crystal	space group	method	result
barium titanium tin oxide (BaTi<sub>2</sub>SnO<sub>6</sub>)	P4/mmm, no. 123	GGA-PBEsol	density 6.100 g/cc; average nearest-neighbor distance ⟨d<sub>NN</sub>⟩ 2.121 Å; unit-cell edge length a 3.938 Å; cell length c 7.859 Å; mean bond length between the Ba site and its 12 nearest neighbours 2.801 Å
InScB<sub>4</sub>N<sub>6</sub>	P3m1, no. 156	GGA-PBEsol	density 4.684 g/cc; average nearest-neighbor distance ⟨d<sub>NN</sub>⟩ 1.629 Å; unit-cell edge length a 2.830 Å; cell length c 14.67 Å; mean bond length between the B site and its 4 nearest neighbours 1.666 Å